Calculated properties

Formula  Space group  System  Functional  Remark  Result
(010) Y₂LuScO₆ surface  P2₁/c  10.9 Å film  PBEsol  -  electron affinity χ 2.18 eV
Ca₂PdPtIn  C2  -  r2SCAN  -  computed energy gap 0.00 eV
Mg2LaAs2  -  (10-11) film, about 10 Å thick (on the ordered crystal's own axes), with Bi for the outermost As  PBEsol  -  N(E) within ~0.2 eV of EF 0.556 states/eV per atom
IrNi₅  P6̄2m  -  MACE-MPA-0 (machine-learned potential)  -  volume 11.6 Å3/atom
Cs₂SCl₄Br₂  I4/mmm  -  PBEsol  -  compression modulus 12 GPa
CoNi3Mn4  Im-3m  -  PET-OMat-S (machine-learned potential)  -  arithmetic mean of the Voigt and Reuss shear moduli 65.86 GPa; polycrystalline Young's modulus (Hill) 174.3 GPa; maximum phonon frequency at Γ (simulation cell) 273.4 cm⁻¹; energy of mixing ΔE_mix (reference states: NiMn and CoMn, both in space group Pm3̄m) -1.672 meV/atom; Poisson's ratio (Hill) 0.323; polycrystalline longitudinal sound velocity 5.714 km/s
InAl₅Sb₆  P3m1  neutral native Al interstitial (Alᵢ), 48-atom cell, from the pure elements  r2SCAN  -  E_form 2.68 eV
AgMnInTe₃  P1  neutral native Te interstitial (Teᵢ), 36-atom cell  PBEsol  -  total magnetic moment per cell 0.000 μ_B; largest single-site spin moment (m_max) 4.142 μ_B
FeCo₄Ni₈  C2/m  -  PET-OMat-S (machine-learned potential)  without LO-TO splitting  ω_max(Γ) 278 cm⁻¹
FeCoPt2  I4/mmm  neutral B interstitial, 32-atom cell  r2SCAN  -  maximum host-atom displacement 0.150 Å
Ta11Nb  Cmmm  -  optPBE-vdW  -  N(E) within ~0.4 eV of EF 1.353 states/eV per atom
Ga₃AlN₂P₂  Amm2  Ge replacing Ga (Ge_Ga) (site 1 of 2), 1 in 18  r2SCAN  -  substitution energy E_sub 1.19 eV